First-principles data

1. Zn6Ga8Al (space group P-31m): DFT-r2SCAN colour parameter L* 94, CIELAB a* -1, CIELAB b* 0.00, colour coordinate C* (CIELAB) 1
2. LaMgSnBi (space group Pmmm): r²SCAN+rVV10 colour parameter L* 79, CIELAB a* 4, CIELAB b* 3, colour coordinate C* (CIELAB) 5
3. SrMg5Al2 (space group Immm): DFT-r2SCAN colour parameter L* 87, CIELAB a* 0.00, CIELAB b* -2, colour coordinate C* (CIELAB) 2
4. fluorite-type platinum dialuminide (space group Fm-3m): DFT-r2SCAN colour parameter L* 93, CIELAB a* -5, CIELAB b* 19, colour coordinate C* (CIELAB) 20
5. La3Ni7Ga4 (space group C2/m): DFT-r2SCAN colour parameter L* 79, CIELAB a* 0.00, CIELAB b* 2, colour coordinate C* (CIELAB) 2
6. ScTiPt2Cu2Al2 (space group P-4m2): DFT-r2SCAN colour parameter L* 74, CIELAB a* 1, CIELAB b* 6, colour coordinate C* (CIELAB) 6
7. LaAu4GaAl8 (space group I4/mmm): DFT-r2SCAN colour parameter L* 71, CIELAB a* 1, CIELAB b* -4, colour coordinate C* (CIELAB) 4
8. Pd2Pt5B2 (space group P-1): DFT-r2SCAN colour parameter L* 82, CIELAB a* 1, CIELAB b* 8, colour coordinate C* (CIELAB) 8
9. Mg2Pd21P6 (space group Fm-3m): DFT-r2SCAN colour parameter L* 80, CIELAB a* -3, CIELAB b* 12, colour coordinate C* (CIELAB) 12
10. γ′-Co3Al: DFT-r2SCAN colour parameter L* 77, CIELAB a* 7, CIELAB b* -2, colour coordinate C* (CIELAB) 8
11. Sc2MgIn5 (space group Pbam): DFT-r2SCAN colour parameter L* 86, CIELAB a* 1, CIELAB b* 7, colour coordinate C* (CIELAB) 7
12. Sc6PtSe2 (space group P-62m): DFT-r2SCAN colour parameter L* 77, CIELAB a* 1, CIELAB b* 16, colour coordinate C* (CIELAB) 16
13. Ca2MgPd (space group P4/mmm): DFT-r2SCAN colour parameter L* 84, CIELAB a* 6, CIELAB b* 10, colour coordinate C* (CIELAB) 12
14. MgInGa2 (space group Pmmn): DFT-r2SCAN colour parameter L* 95, CIELAB a* -1, CIELAB b* -1, colour coordinate C* (CIELAB) 1
15. LaNb2Ge2 (space group I4/mmm): DFT-r2SCAN colour parameter L* 78, CIELAB a* 0.00, CIELAB b* 3, colour coordinate C* (CIELAB) 3
16. NbW5 (space group Cmmm): DFT-r2SCAN colour parameter L* 79, CIELAB a* 2, CIELAB b* 3, colour coordinate C* (CIELAB) 3
17. MnAg2Zn4 (space group Cmmm): DFT-r2SCAN colour parameter L* 84, CIELAB a* 3, CIELAB b* -4, colour coordinate C* (CIELAB) 5
18. AcS (space group Fm-3m): r²SCAN+rVV10 colour parameter L* 86, CIELAB a* -6, CIELAB b* 48, colour coordinate C* (CIELAB) 48
19. Ca2Ag2Zn3 (space group C2/m): DFT-r2SCAN colour parameter L* 89, CIELAB a* -1, CIELAB b* 4, colour coordinate C* (CIELAB) 4
20. TiNi (space group Pnma): DFT-r2SCAN colour parameter L* 77, CIELAB a* 0.00, CIELAB b* 0.00, colour coordinate C* (CIELAB) 0.00
21. Ag4AuGa4 (space group I4/mmm): DFT-r2SCAN colour parameter L* 91, CIELAB a* 0.00, CIELAB b* 0.00, colour coordinate C* (CIELAB) 0.00
22. Sc2Ni2Pt (space group P4/mbm): DFT-r2SCAN colour parameter L* 81, CIELAB a* 1, CIELAB b* 6, colour coordinate C* (CIELAB) 6
23. V4W5Mo4 (space group C2/m): DFT-r2SCAN colour parameter L* 80, CIELAB a* 2, CIELAB b* 0.00, colour coordinate C* (CIELAB) 2
24. Zr2Se3 (space group P-31c): DFT-r2SCAN colour parameter L* 56, CIELAB a* 2, CIELAB b* -8, colour coordinate C* (CIELAB) 8